Simulation summary

At the MS0 level, Ti3Ni4 (R-3) (at 12 GPa) shows a D(E) averaged from about 0.4 eV below to about 0.4 eV above E$_F$ of 0.701 states/eV per atom.
According to vdW-DF, In$_2$Au$_4$BiSb (indium gold bismuth antimonide) (Amm2) (-1.6% uniaxial strain along [010]) has a D(E) averaged from about 0.4 eV below to about 0.4 eV above E$_F$ of 0.380 states/eV per atom.
According to PBEsol, TaHf$_7$N$_4$ (tantalum hafnium nitride) (P3m1) (-0.8% biaxial strain in the (0001) plane) has a D(E) averaged from about 0.4 eV below to about 0.4 eV above E$_F$ of 0.593 states/eV per atom, a strain-induced change in total energy of 2.509 meV per atom and a mean in-plane normal stress in the tension-positive convention of -3.380 GPa.
At the BEEF-vdW level, intermetallic CuNiAl$_{12}$ (R$\bar{3}$) shows a D(E) averaged from about 0.4 eV below to about 0.4 eV above E$_F$ of 0.394 states/eV per atom.
According to PBEsol, intermetallic Sc$_2$IrCo (P4/mmm) (P4/mmm order with 67% unlike pairs) has a D(E) averaged from about 0.4 eV below to about 0.4 eV above E$_F$ of 0.420 states/eV per atom, a spin polarisation near the Fermi level of 13.81 % and a largest atomic spin magnetic moment of 0.417 Bohr magnetons.
According to r2SCAN, FePd8Cu2 (C2/m) (+2% biaxial strain in the (001) plane) has a D(E) averaged from about 0.4 eV below to about 0.4 eV above E$_F$ of 0.815 states/eV per atom, a spin polarisation near the Fermi level of -30.11 %, a largest atomic spin magnetic moment of 3.640 Bohr magnetons, a strain-induced change in total energy of 8.620 meV per atom and a mean in-plane normal stress in the tension-positive convention of 4.749 GPa.
According to OFR2, Ca$_3$Au$_2$Zn$_2$Sb$_4$ (calcium gold zinc antimonide) (P$\bar{3}$m1) has a D(E) averaged from about 0.4 eV below to about 0.4 eV above E$_F$ of 0.122 states/eV per atom.
At the PBEsol level, La$_8$Pt$_2$Se$_2$TeS$_3$ (C2/m) (-2.25% biaxial strain in the (100) plane, other dimensions held) shows a D(E) averaged from about 0.4 eV below to about 0.4 eV above E$_F$ of 0.593 states/eV per atom, a strain-induced change in total energy of 18.12 meV per atom and a mean in-plane normal stress in the tension-positive convention of -5.220 GPa.
At the SCAN level, RuIrNi$_4$Al$_2$C (P4/mmm) (+3.6% uniaxial strain along [110]) shows a D(E) averaged from about 0.4 eV below to about 0.4 eV above E$_F$ of 0.574 states/eV per atom.
According to PBEsol, intermetallic IrCu$_{11}$ (P$\bar{6}$2m) (+3% biaxial strain in the (11-20) plane, other dimensions held) has a D(E) averaged from about 0.4 eV below to about 0.4 eV above E$_F$ of 0.446 states/eV per atom, a strain-induced change in total energy of 22.25 meV per atom and a mean in-plane normal stress in the tension-positive convention of 9.919 GPa.
According to AM05, intermetallic Ru$_6$Al$_5$Sn (Cmmm) has a D(E) averaged from about 0.4 eV below to about 0.4 eV above E$_F$ of 0.712 states/eV per atom.
According to HISS, intermetallic Pd$_4$In$_3$Sn$_3$ (P2/c) has a D(E) averaged from about 0.4 eV below to about 0.4 eV above E$_F$ of 0.297 states/eV per atom.
At the rev-vdW-DF2 level, In5B2N5P2 (R3m) shows a D(E) averaged from about 0.4 eV below to about 0.4 eV above E$_F$ of 0.247 states/eV per atom.
At the PBEsol level, HfScCu$_2$Si$_2$ (hafnium scandium copper silicide) (P2$_1$/m) shows a D(E) averaged from about 0.4 eV below to about 0.4 eV above E$_F$ of 0.449 states/eV per atom.
According to PBEsol, intermetallic SrCa$_3$MgIn$_3$ (R3m) (R3m order with 50% unlike pairs) has a D(E) averaged from about 0.4 eV below to about 0.4 eV above E$_F$ of 0.537 states/eV per atom.
According to optPBE-vdW, Pd$_3$Ni$_3$Ag$_2$AuSn$_6$ (R3) (-2% biaxial strain in the (10-10) plane) has a D(E) averaged from about 0.4 eV below to about 0.4 eV above E$_F$ of 0.365 states/eV per atom.
At the MVS level, CO$_2$ (carbon dioxide) (Fm$\bar{3}$m) shows a D(E) averaged from about 0.4 eV below to about 0.4 eV above E$_F$ of 0.632 states/eV per atom.
According to r2SCAN, C$_{26}$H$_{12}$Br$_4$FeO$_2$S$_{12}$ (C2/c) (+1% biaxial strain in the (001) plane) has a D(E) averaged from about 0.4 eV below to about 0.4 eV above E$_F$ of 0.082 states/eV per atom, a spin polarisation near the Fermi level of -25.50 % and a largest atomic spin magnetic moment of 3.844 Bohr magnetons.
At the PBEsol level, Sr4MgZn3Ge4 (Imm2) shows a D(E) averaged from about 0.4 eV below to about 0.4 eV above E$_F$ of 0.247 states/eV per atom.
At the LDA level, intermetallic TiIr$_2$ (I4$_1$/amd) shows a D(E) averaged from about 0.4 eV below to about 0.4 eV above E$_F$ of 0.653 states/eV per atom.
At the r2SCAN level, RhPdIn2 (Fm-3m) (remark: doubtful) shows a D(E) averaged from about 0.4 eV below to about 0.4 eV above E$_F$ of 0.520 states/eV per atom.
At the LDA level, ScAl$_2$SiNO (R$\bar{3}$m) shows a D(E) averaged from about 0.4 eV below to about 0.4 eV above E$_F$ of 0.483 states/eV per atom.
At the HSE06+D3(BJ) level, Hf$_3$TaS$_2$Te$_5$Se (Pm) (+3% biaxial strain in the (010) plane, other dimensions held) shows a D(E) averaged from about 0.4 eV below to about 0.4 eV above E$_F$ of 0.300 states/eV per atom, a strain-induced change in total energy of 12.60 meV per atom and a mean in-plane normal stress in the tension-positive convention of 2.459 GPa.
According to r2SCAN, HfSi6C3Ge4 (Cm) has a D(E) averaged from about 0.4 eV below to about 0.4 eV above E$_F$ of 0.203 states/eV per atom.
At the rVV10 level, C$_6$H$_{10}$Te$_6$ (C2) (at 6 GPa) shows a D(E) averaged from about 0.4 eV below to about 0.4 eV above E$_F$ of 0.202 states/eV per atom.
According to r2SCAN, HfZr$_3$Mo$_2$Si$_4$ (hafnium zirconium molybdenum silicide) (Immm) has a D(E) averaged from about 0.4 eV below to about 0.4 eV above E$_F$ of 0.358 states/eV per atom and a ΔE relative to the Amm2 configuration of 0.202 meV per atom.
According to r²SCAN-L, ZrV$_2$O$_6$ (zirconium vanadium oxide) (Cm) (spins up-up-down) has a D(E) averaged from about 0.4 eV below to about 0.4 eV above E$_F$ of 0.431 states/eV per atom, a spin polarisation near the Fermi level of 35.08 %, a largest atomic spin magnetic moment of 1.098 Bohr magnetons and an E − E(FM start) of 60.40 meV per V atom.
At the HSE06 level, intermetallic Au$_2$SnBi (P$\bar{6}$m2) (P-6m2 order with 50% unlike pairs) shows a D(E) averaged from about 0.4 eV below to about 0.4 eV above E$_F$ of 0.344 states/eV per atom.
At the PBEsol level, intermetallic Mn$_3$Pd (P$\bar{4}$m2) shows a D(E) averaged from about 0.4 eV below to about 0.4 eV above E$_F$ of 1.076 states/eV per atom and a largest atomic spin magnetic moment of 2.978 Bohr magnetons.
According to HSE06, Sr4In3AuN4 (I4mm) has a D(E) averaged from about 0.4 eV below to about 0.4 eV above E$_F$ of 0.192 states/eV per atom.
According to HSE12, intermetallic LaCoNiGa$_5$ (C2/c) has a D(E) averaged from about 0.4 eV below to about 0.4 eV above E$_F$ of 0.270 states/eV per atom.
At the LDA level, Ti$_4$InAs$_3$ (titanium indium arsenide) (P6$_3$/mmc) (+3% biaxial strain in the (11-20) plane) shows a D(E) averaged from about 0.4 eV below to about 0.4 eV above E$_F$ of 0.699 states/eV per atom.